Simulation summary

AlB2-type yttrium diboride in P6/mmm by DFT-PBEsol -> density of states within about 0.2 eV of the Fermi energy 0.329 states/eV per atom, Fermi-surface average of v$_F$ 6.012 10⁵ m/s
Ir-Pt-Al compound Ir$_3$PtAl$_4$ in P4/mmm by DFT-PBEsol -> density of states within about 0.2 eV of the Fermi energy 0.193 states/eV per atom, isotropic shear modulus μ (Hill approximation) 100.5 GPa, modulus of elasticity (Hill average) 263.3 GPa, C11 413.5 GPa, C12 115.7 GPa, C13 193.0 GPa
CaYRu2Si2 in P4mm by hybrid DFT (HSE06) -> density of states within about 0.2 eV of the Fermi energy 0.416 states/eV per atom
TaRu5 in P-62m by DFT-PBEsol -> density of states within about 0.2 eV of the Fermi energy 1.030 states/eV per atom
zirconium germanide (Zr$_2$Ge) in I4/mcm by hybrid DFT (HSE06) -> density of states within about 0.2 eV of the Fermi energy 0.403 states/eV per atom, isotropic shear modulus μ (Hill approximation) 97.44 GPa, modulus of elasticity (Hill average) 233.9 GPa, C11 249.2 GPa, C12 70.66 GPa, C13 68.65 GPa
germanium(II) telluride in Cmc2$_1$, constrained to the SiTe lattice by DFT (LDA) -> density of states within about 0.2 eV of the Fermi energy 0.227 states/eV per atom, Fermi-surface average of v$_F$ 3.219 10⁵ m/s
white tin (elemental tin), +0.5% uniaxial deformation along [001] by hybrid DFT (HSE06) -> density of states within about 0.2 eV of the Fermi energy 0.414 states/eV per atom, Fermi-surface average of v$_F$ 14.33 10⁵ m/s, E$_{strain}$ 0.142 meV atom⁻¹, stress along the uniaxial loading direction (positive for tension) 0.417 GPa
Ca-Ga-Al compound CaGa$_3$Al in I4mm, pressurized to 4 GPa by AM05 -> density of states within about 0.2 eV of the Fermi energy 0.179 states/eV per atom